Calculated properties

According to DFT (r2SCAN), Sc₂O₂S (P3̄m1, no. 164) has a D_calc of 3.79 g cm⁻³, an E_hull (compound itself excluded from the hull) of 7 meV per atom and a cohesive energy of 6.66 eV/atom.
At the r²SCAN+rVV10 level, ZrSeS (P-3m1) shows an average volume per atom of 24 Å^3/atom.
According to DFT (PBEsol), a Liᵢ center in NaBa₁₁Nd₆Zn₃₆ (Imm2, no. 44) (remark: 4f moments left out) has a binding energy Eb of one inserted Li atom of -0.19 eV, an insertion voltage for a single Li atom of -0.19 V, a volume occupied by a single inserted Li atom of 12.5 Å^3 and a change in the cell's net magnetic moment due to a single lithium interstitial of 0.00 μ_B.
According to DFT (r2SCAN), Sr3Ag2Zn4Ga6 (I4/mmm) has an average volume per atom of 21 Å^3/atom.